Calculated properties

rhodium thermal ALD on Rh(100), metal precursor dicarbonyl(cyclopentadienyl)rhodium(I), co-reactant H2, doses: 10 Pa for 2 s then 100 Pa for 10 s, with 5 s purges; a mean-field microkinetic model on optB88-vdW//rev-vdW-DF2 (worse than guessing on published processes) (remark: this model missed its lab check; the precursor already loosens a ligand as it lands; the model has no sink for the precursor's carbon, so any that stays limits growth; no growth of Rh; that may be false, as this functional puts deposition too far uphill; a gap in growth may be false, as a full layer can jam in the model); net Rh deposition per ALD cycle at 100 °C 0.0089 atoms/nm²